DFT results

Formula	Space group	Case	Functional	Result
TiReSe3Te	P3m1	under an applied pressure of 6 GPa	r2SCAN+D3(BJ)	density of states within about 0.2 eV of the Fermi energy 0.614 states/eV per atom
Ru2Cu	Fm-3m	-	GGA-PBEsol	density of states within about 0.2 eV of the Fermi energy 1.434 states/eV per atom; mean Fermi velocity ⟨v_F⟩ 3.580 10⁵ m/s
CuHfTiBi3	Pmm2	constrained to the CuHfTiSb3 lattice	LDA	density of states within about 0.2 eV of the Fermi energy 0.648 states/eV per atom
hafnium ditelluride (HfTe2)	-	freestanding sheet, in-plane ε_xx = ε_yy = +1%	PW91	density of states within about 0.2 eV of the Fermi energy 0.198 states/eV per atom; E(ε) − E(0) 1.060 meV atom⁻¹; mean normal membrane stress (tension positive) 0.575 N/m
nickel trialuminide (NiAl3)	C2/m	-	LDA	density of states within about 0.2 eV of the Fermi energy 0.464 states/eV per atom
Pb2ZrNbO6	P4/mmm	under an applied pressure of 4 GPa	GGA-PBEsol	density of states within about 0.2 eV of the Fermi energy 0.424 states/eV per atom
ZnIn	Pmma	constrained to the MgZn lattice	GGA-PBEsol	density of states within about 0.2 eV of the Fermi energy 0.370 states/eV per atom
D022 VNi3	I4/mmm	-	LDA	density of states within about 0.2 eV of the Fermi energy 0.638 states/eV per atom; mean Fermi velocity ⟨v_F⟩ 2.829 10⁵ m/s